Ba₃Al₂GeSi, (100) film, thickness ≈ 11 Å, indices referred to the ordered cell, Zn substituted for the outermost Al by HSE06 → N(E) within ~0.2 eV of EF 0.547 states/eV per atom
hexagonal Gd₂O₃, point defect S_O (4-fold site), 1 out of 18 by HSE06 → calculated widest band gap in the vicinity of the Fermi level 4.467 eV, calculated energy of the lowest unoccupied state relative to the highest occupied state 4.467 eV, total spin moment per cell 84 μB, maximum atom-resolved spin moment 6.944 μB [measured: undoped Gd2O3 (cubic, Ia-3): band gap 5.4 eV]
Pt₃TeS₄Se, point defect I_S (site 1 of 2) in a sheet, 1 out of 16 by HSE06 (remark: doubtful: it includes the strain energy of another functional's geometry) → ΔE_sub 1.04 eV
NbMo₂Se₆ [Cm], sheet, 1 monolayer by r2SCAN+D3(BJ)-ATM → enthalpy of formation -0.75 eV/atom